r2SCAN+rVV10 predicts that the (11-20) surface of In4PAsSb2 [P3m1] (11.0 Å film) has an E_vac − E_VBM of 5.0 eV. HSE06 gives Hf₃Zr₂N₄ [C2/m, #12] a computed band-gap energy of 0.0 eV.